Simulation summary

* Heusler Ni2ZrIn in Fm-3m: DFT-r2SCAN D(EF) 0.80 per eV per atom
* monoclinic YNi3Cu9 in #12: DFT-r2SCAN electron occupation of the 4d subshell per yttrium atom 2.2, occupied Y 4d band center relative to the Fermi level -3.15 eV, electron occupation of the 3d subshell per nickel atom 9.0, occupied Ni 3d band center relative to the Fermi level -1.70 eV, electron occupation of the 3d subshell per copper atom 9.8, occupied Cu 3d band center relative to the Fermi level -3.10 eV
* monoclinic K2U3TaO12 in #12: r2SCAN+U shifted to the HSE06 gap photon energy hν at the 1 per micron onset of direct absorption 4.18 eV, calculated absorption edge offset above Eg 1.27 eV, photon energy hν at the 10 per micron onset of direct absorption 4.44 eV, direct absorption coefficient at 589 nm 0.00 per μm, ideal PCE at 0.5 μm absorber thickness (direct transitions only) 1.0 %
* orthorhombic Ba3InAs3 in #64: r2SCAN+rVV10 energy above the hull (EAH) 22 meV per atom, crystal binding energy relative to isolated atoms 3.86 eV per atom, density 5.21 g cm⁻³
* orthorhombic Ta6MnRu5 in #71, ruthenium-99 Mössbauer spectra: DFT-r2SCAN mean isomer shift δ with respect to metallic ruthenium 0.00 mm/s
* Ra3Ta2O8 in R-3m: r2SCAN shifted to the HSE06 gap long-wavelength limit of the optical refractive index n∞ 1.88, optical permittivity ε_opt 3.53, refractive index at 589 nm 1.91, long-wavelength refractive-index anisotropy 0.009, 589 nm birefringence 0.009, Abbe value 46
* melilite-type Gd2Be2GeO7: r2SCAN shifted to the HSE06 gap photon energy hν at the 1 per micron onset of direct absorption 6.41 eV, calculated absorption edge offset above Eg 0.09 eV, photon energy hν at the 10 per micron onset of direct absorption 6.54 eV, direct absorption coefficient at 589 nm 0.00 per μm, ideal PCE at 0.5 μm absorber thickness (direct transitions only) 0.0 %
* orthorhombic La4O4Te3 in #38: DFT-r2SCAN band-gap shift per unit pressure -5.1 meV/GPa, calculated dE_g/d ln V 0.36 eV, bulk modulus 71.4 GPa
* triclinic EuMo(PO4)2 in #2: r2SCAN+U electric field gradient Vzz at Mo 9.36 ×10²¹ V/m², ηQ(Mo) 0.44, magnitude of the Mo quadrupole coupling constant 4.98 MHz, highest zero-field quadrupole resonance frequency of the Mo nuclei 1.44 MHz
* tetragonal K3InBr4 in #139: r2SCAN+rVV10 formation energy from the elements -1.7 eV per atom
* hexagonal YbFe2 in #194: DFT-r2SCAN largest spin magnetic moment in an atom-centered sphere 2.76 μ_B, energy of the lowest competing magnetic order relative to the lowest altermagnetic order -128 meV per magnetic atom
* rhombohedral Tl6TaCl12 in #148: r2SCAN+rVV10 electric field gradient Vzz at Tl 10.2 ×10²¹ V/m², ηQ(Tl) 0.42, electric field gradient Vzz at Ta 1.19 ×10²¹ V/m², ηQ(Ta) 0.00, magnitude of the Ta quadrupole coupling constant 91.2 MHz, highest zero-field quadrupole resonance frequency of the Ta nuclei 19.5 MHz
* Au8Zn3In2 in Cmmm: DFT-r2SCAN average QTAIM charge of Au -0.44 e, average QTAIM charge of Zn 0.63 e, average QTAIM charge of In 0.83 e
* orthorhombic CoGaAl in #62: DFT-r2SCAN CIELAB lightness L* 70, CIELAB a* (+ red, − green) 7, CIELAB yellow-blue coordinate b* 7, C* (CIELAB color) 10
* orthorhombic ordered Sr0.5Ca0.5Pt5 in #47: DFT-r2SCAN CIELAB lightness L* 84, CIELAB a* (+ red, − green) -1, CIELAB yellow-blue coordinate b* 3, C* (CIELAB color) 3
* BaB2S4 in Cc: DFT-HSE06 calculated minimum direct energy gap 3.78 eV, calculated band gap with SOC 3.68 eV
* Rb6AgCl5 in C2/m: r2SCAN+rVV10 shifted to the HSE06 gap long-wavelength limit of the optical refractive index n∞ 1.70, optical permittivity ε_opt 2.88, refractive index at 589 nm 1.78, long-wavelength refractive-index anisotropy 0.002, 589 nm birefringence 0.005, Abbe value 8.9
* Ba4SrAl5Sn in P-6m2: DFT-r2SCAN electric field gradient Vzz at Sr -1.60 ×10²¹ V/m², ηQ(Sr) 0.00, magnitude of the Sr quadrupole coupling constant 11.8 MHz, highest zero-field quadrupole resonance frequency of the Sr nuclei 1.96 MHz
* monoclinic La2Cu2Si in #12: DFT-r2SCAN calculated band-gap energy 0.0 eV
* MgV3O8 in Cm: r2SCAN+U density 3.69 g cm⁻³; vs expt.: MgV3O8 (orthorhombic): density = 3.39 g/cm³
* orthorhombic BaCe2ZnP4 in #63: r2SCAN+rVV10 electron occupation of the 5p subshell per barium atom 6.0, normalized first moment of the occupied Ba 5p projected density of states about the VBM -12.61 eV, electron occupation of the 5d subshell per cerium atom 2.4, electron occupation of the 4f subshell per cerium atom 1.0, normalized first moment of the occupied Ce 4f projected density of states about the VBM -0.55 eV, electron occupation of the 3d subshell per zinc atom 9.9
* Sc4MgFe in F-43m: DFT-r2SCAN nearest-neighbour Sc–Fe distance 2.60 Å, NN Mg–Mg separation 2.96 Å, nearest-neighbour Sc–Mg distance 3.07 Å
* tetragonal Li2Zr2Ir2SnGe in #115: DFT-HSE06 calculated minimum direct energy gap 2.52 eV, calculated band gap with SOC 2.06 eV, calculated minimum direct band gap with spin-orbit coupling 2.42 eV
* orthorhombic strontium cobaltate in #36: DFT-HSE06 calculated band-gap energy 0.0 eV